{"compound": "As₃Cd₂KZn₂ (11-20) surface", "space_group": "R-3m", "system": "8.4 Å film", "method": "HSE12", "remark": "doubtful: it includes the strain energy of another functional's geometry", "surface energy [J/m2]": 0.44}
{"compound": "Bi₂SY₃", "space_group": "P-3m1", "method": "HSEsol", "calculated band gap [eV]": 0.00}
{"compound": "Pt₅Ta", "system": "slab cut parallel to the (110) plane, about 14 Å thick ({311} on the underlying cubic axes)", "method": "HSE06 hybrid DFT", "calculated band gap [eV]": 0.00}
{"compound": "SeZn", "space_group": "R3m", "method": "HSEsol", "calculated band gap [eV]": 2.23, "experimental value": "SeZn (sphalerite, F-43m): band gap = 2.58 eV (at Γ)"}
{"compound": "Fe₃Sc", "space_group": "R-3m", "system": "Al on the Fe site (site 2 of 3), 11.1% Al", "method": "PBEsol+SOC", "density of states within about 0.4 eV of the Fermi level [states/eV per atom]": 0.989, "net spin moment of the cell [μB]": 13.55, "largest spin moment on one atom [μB]": 2.126, "largest orbital moment on one atom, in size [μB]": 0.048}
{"compound": "MgMn₂Rh₃", "space_group": "P4/mmm", "system": "Cd on the Mg site, 1 in 4", "method": "r2SCAN meta-GGA", "substitution energy [eV]": 0.72}
{"compound": "Ti₃V", "system": "slab cut parallel to the (110) plane, about 11 Å thick, with Hf for the outermost Ti", "method": "HSE06 hybrid DFT", "work function [eV]": 3.00}
{"compound": "Co3Ni", "space_group": "P63/mmc", "system": "neutral Co vacancy, 24-atom cell, Co-rich", "method": "HSE06 hybrid DFT", "remark": "doubtful: it includes the strain energy of another functional's geometry", "defect formation energy [eV]": 0.51}
{"compound": "Ga₂Pd₂ScY (10-10) surface", "space_group": "P-3m1", "system": "11.4 Å film", "method": "r2SCAN meta-GGA", "work function [eV]": 4.46}
{"compound": "Pt₅Se₈Te₂", "space_group": "P-1", "system": "Cl on the Se site (site 1 of 4), 1 in 16", "method": "HSE06+D3(BJ)", "substitution energy [eV]": 0.79}
{"compound": "Hg2Zn3S5", "space_group": "Imm2", "system": "(100) surface, 7.8 Å film", "method": "GAM", "electron affinity [eV]": 4.15}
{"compound": "KBiTe2", "space_group": "R-3m", "system": "(10-10) surface, 5.2 Å film", "method": "DFT (PBEsol)", "work function [eV]": 4.68}